Q: What does optB88-vdW on rev-vdW-DF2 geometries give for an ordered monolayer of the thiol C2H6S (R-SH → RS* + ½ H2, R = ethyl) on unmodified copper (111) (3.64 molecules per square nanometre, with 1 in the computational cell) (remark: this kind of calculation missed its lab check; without the metal adatoms that real thiolates bind; such changes were mostly too negative; noisy by about 0.05 eV)?
A: The change in work function after coating (Δφ) is -1.05 eV.

Q: What does r2SCAN give for a nearest-neighbor Sn$_{Si}$–H$_{i}$ pair in c-Si (Cs-symmetric defect, net charge +1)?
A: The bond length r(H–Si) at the defect centre (64-site cell, one-point Brillouin-zone sampling) is 1.524 Å and the total spin magnetic moment is 0 μB.

Task: estimate the B2GP-PLYP-D3(BJ)//ωB97X-D3(BJ) result for the gas-phase dissociative ionization e⁻ + BCpCl2 → BCl2 + Cp⁺ + 2 e⁻ (remark: not checked against measurements).
Answer: thermochemical onset at 0 K 11.83 eV

Task: estimate the r2SCAN+rVV10 result for an N atom (in AlCl2H5HfN3; bonded to H, Al and Hf; donating an H bond to N) of the adsorbed product of the step Hf-N-H* + AlCl3 → Hf-N-AlCl2* + HCl (earlier: HfCl4 binds at N-H and loses Cl as HCl, then NH3 replaces the grafted group's Cl with NH2, releasing HCl (three times)) on (0001) face of beta-Si$_{3}$N$_{4}$ bearing 6.0 NH$_{2}$ and 6.0 NH species per square nanometre (coverage 0.67 × 10¹⁴ cm⁻²) (remark: the product may have lower forms).
Answer: internuclear distance of the nitrogen-hydrogen bond 1.01 Å, internuclear distance of the nitrogen-aluminum bond 1.81 Å, internuclear distance of the nitrogen-hafnium bond 2.01 Å, d(H···N) of the donated H-bond 2.15 Å and height along the surface normal, measured from the adsorbate-free slab's topmost heavy atom 1.3 Å

Task: estimate the PBEsol on HSE06 geometries result for C on O's site with added H (charge +4; spin moment 1 μB; 0.4 Å into the amorphous InGaZnO4 from the interface; nearest its centre are C at 0.5 Å, H at 0.5 Å and O at 1.6 Å) in a stack of amorphous Al$_{2}$O$_{3}$ on an amorphous InGaZnO$_{4}$ substrate (remark: atoms' shifts narrowly missed their lab check; one small model of the interface; includes a wider rearrangement of the stack; atoms move off their sites; a lower structure may be missing).
Answer: initial-state shift in the 1s binding energy of one oxygen atom caused by the defect centered 3.2 Å away 0.53 eV, initial-state shift in the 2p binding energy of one aluminum atom caused by the defect centered 3.5 Å away 1.55 eV, initial-state shift in the 2p binding energy of one gallium atom caused by the defect centered 3.5 Å away 0.64 eV, initial-state shift in the 2p binding energy of one aluminum atom caused by the defect centered 3.6 Å away 0.45 eV and initial-state shift in the 1s binding energy of one oxygen atom caused by the defect centered 3.6 Å away 0.42 eV

Task: estimate the ωB97X-D3(BJ) result for gaseous Si(CF3)4⁺ (doublet, cation of: tetrakis(trifluoromethyl)silane) (remark: the ion is at best metastable).
Answer: length of the shortest bond between central Si and ligand C 1.937 Å, largest Si–C separation between centre and ligand 2.327 Å, smallest C–Si–C bond angle 100 degrees and ∠(C–Si–C)_max 117 degrees

Task: estimate the RPBE//r2SCAN+rVV10 result for the reaction O(surface) + H2S(g) → S(surface) + H2O(g) on initially bare wurtzite ZnO(10-10) with 8.9 O per 100 Å² replaced by S (cell area 1.34 nm²) (remark: not checked against measurements; a rebuilt layer, which a real surface needn't reach).
Answer: cumulative average reaction energy up to this coverage, starting from zero -0.90 eV and average reaction energy from 6.0 per nm² to this coverage -1.01 eV

Task: estimate the r2SCAN (VASP) result for Ti on In's site at the coherent twin boundary on (111) in InP (F-43m) (a rotation twin, charge +1).
Answer: titanium Bader net charge at the nearest site to the fault plane 1.6 e, minimum Ti–P separation for the site nearest the fault plane 2.410 Å, off-site shift Δr(Ti) at the site closest to the fault 0.01 Å, titanium Bader net charge away from the fault (bulk-like site) 1.6 e, shortest Ti–P bond length far from the fault 2.419 Å and distance of the Ti atom from its ideal site in the bulk-like region far from the fault 0.00 Å

Q: What does one-shot HSE06 on r2SCAN+rVV10 orbitals and geometries give for a free-standing (110) slab of tetragonal (P42/nmc) Hf$_{0.5}$Zr$_{0.5}$O$_{2}$ with 6 cation layers (indexed on a 3.6 × 3.6 × 5.2 Å cell, Hf and Zr in alternate planes, at +1.5% biaxial strain, bare, held to its symmetry) (remark: not checked against measurements; keeps its phase only while its symmetry is held; the k-mesh can miss a band edge)?
A: The mean electron affinity χ of the two faces, referenced to the bulk conduction band minimum is 2.74 eV.

Q: What does r2SCAN give for m-phase HfO$_{2}$ (P21/c), Sc dopant at 6.25% of cation sites, O vacancies at 1.56% (charge-compensating) and 1.56% (uncompensated) of O sites (stress-free, Hf$_{30}$Sc$_{2}$O$_{62}$ SQS supercell, one configuration) (remark: not checked against measurements)?
A: The E − E_Pca2_1 is -55.4 meV per formula unit.

Q: What does HSE06 on r2SCAN geometries give for an O atom (bonded to 2 In and 2 Zn; 3.33 Å from the defect) at an O vacancy holding two H (charge +2; as one H on metal and a hydroxyl; the missing O was bonded to 1 In, 1 Ga and 1 Zn; nearest metals Zn at 1.9 Å, In at 2.1 Å, Ga at 2.7 Å, Zn at 3.4 Å and Zn at 3.4 Å) in a-InGaZnO$_{4}$ at a low density of 5.53 g/cm³ (remark: such values missed their lab check; a learned potential made the glass)?
A: The ¹⁷O NMR quadrupolar coupling parameter C_Q is -1.88 MHz.

Task: estimate the r2SCAN-D4/SMD//B3LYP-D4 result for the aqueous oxidation of the Si-Si bond of SiH3-SiH3 (a cluster model of silicon) by peracetic acid (oxidation in a single elementary step, 1 molar etchant, 3 more waters included explicitly) (remark: this method missed its lab check).
Answer: Gibbs free energy of association of the separated reactants into the reactant complex at 25 °C 24.1 kJ mol⁻¹, Gibbs energy of the transition state relative to the separated reactants (2 Si-O bonds form, Si-Si breaks, O-O breaks and H transfer, 25 °C) 75.4 kJ/mol and relative Gibbs energy of the post-reaction complex (25 °C, separated reactants as zero) -463.8 kJ mol⁻¹

Q: What does r2SCAN-D4/SMD//B3LYP-D4 give for the aqueous cleavage of the Si-H bond of Si(OH)F2-H by OH⁻ (3 further explicit waters, etchant at 1 mol/L, associative path) (remark: this method missed its lab check)?
A: The relative Gibbs energy of the post-reaction complex (25 °C, separated reactants as zero) is -140.0 kJ mol⁻¹.

Task: estimate the r2SCAN+rVV10 result for trimethyl(pyrrolidino)silane adsorbed on hydroxylated monoclinic HfO2(-111), with 2.3 terminal OH and 2.3 bridging OH per nm² (undissociated, 0.76 molecules/nm²).
Answer: shortest N(adsorbate)-Hf(surface) bond length 2.50 Å, largest adsorption-induced change in Si-N bond length 0.101 Å and largest adsorption-induced change in C-N bond length 0.059 Å

Q: What does rev-vdW-DF2 give for an adlayer of atomic C on Co(0001) (0.85 nm² cell) (remark: not checked against measurements; lies above a mixture of thinner and denser layers in rev-vdW-DF2)?
A: The mean formation energy per adsorbate at 4.7 per nm², against CH$_{4}$(g) and H$_{2}$(g) is 1.87 eV.

Task: estimate the HSE06 result for an In atom (bonded to 3 As at 2.57 to 2.61 Å; 2.9 Å from the defect's centre; 3.5 Å into the In0.5Ga0.5As from the interface) at an As vacancy (charge +3; 1.9 Å into the In0.5Ga0.5As from the interface) in a stack of Al$_{2}$O$_{3}$ on In$_{0.5}$Ga$_{0.5}$As(001) with cation termination (remark: one small model of the interface; the alloy is an ordered stand-in; includes a wider rearrangement of the stack; a bond of the stack has broken).
Answer: q$_{IAO}$(In) in the ground state 0.38 e